DFT (r2SCAN) run on amorphous InGaZnO4 of low density (5.24 g/cm³), In atom (bonded to 5 O; 3.59 Å from the defect) at interstitial H (charge -1; as a hydroxyl; nearest metals Zn at 2.3 Å, Zn at 2.6 Å, In at 2.9 Å, In at 3.0 Å and In at 3.3 Å) (remark: not checked against measurements; a learned potential made the glass; metals trap two of the electrons, and in HSE06 such forms are almost never as stable as charge +1; without the cell's charged background, about 0.2 eV higher per unit of positive charge; with the core hole its sign may differ) finished: initial-state chemical shift of the In 1s binding energy from its mean in the defect-free film = 0.29 eV, ΔE_B(In 1s, initial state) with respect to the same site in the defect-free cell = -0.04 eV
HSE06-D3(BJ)//r2SCAN+rVV10 run on methylated amorphous SiO2 (a model of SiOCH), with 2.8 Si-CH3 and 1.4 OH per nm², bis(acetylacetonato)dicarbonylruthenium adsorbed on a full inhibitor layer of bis(dimethylamino)dimethylsilane (bound by SiMe2(NMe2)2 + H* → SiC4H12N* + C2H7N; 0.7 per nm²), 1.45 nm² cell (remark: not checked against measurements; one patch of a glass that a learned potential made; the slab may have a lower form) finished: adsorption energy for molecular (undissociated) adsorption, negative if favorable = -0.90 eV